Simulation summary

Zn5SeTe4 (Cm), neutral zinc antisite on the tellurium site (site 4 of 4), periodic cell with 30 atoms / HSE06 hybrid DFT / theoretical widest gap near the Fermi level: 1.103 eV / theoretical gap between filled and empty levels: 1.103 eV
TiMnO4 (Cccm), neutral titanium antisite on the manganese site, periodic cell with 36 atoms / DFT (PBEsol) / theoretical widest gap near the Fermi level: 0.783 eV / theoretical gap between filled and empty levels: 0.783 eV
YGa2AlN4 (Pmm2) / DFT (PBEsol) / theoretical widest gap near the Fermi level: 1.582 eV / theoretical gap between filled and empty levels: 1.582 eV
K3TaSeTe3 (R3m), neutral tantalum antisite on the tellurium site, periodic cell with 32 atoms / HSE06 hybrid DFT / theoretical widest gap near the Fermi level: 1.050 eV / theoretical gap between filled and empty levels: 1.050 eV / net spin moment of the cell: 3 μB / largest spin moment on one atom: 1.246 μB